Calculations on In₄S₃SeTe₂ (R3m, No. 160) with HSE06+D3(BJ) yield a volume of 24.3 A^3/atom.

Calculations on In₂Te₃ (R-3c, No. 167) with r2SCAN yield a density of electronic states g(E) within roughly 0.2 eV on either side of the Fermi level of 0.117 states/eV per atom.